Simulation summary

Within DFT-HSE06, AsCZr3 (space group Cmcm) is found to have a DOS near E_F (about ±0.2 eV) of 0.331 states/eV per atom.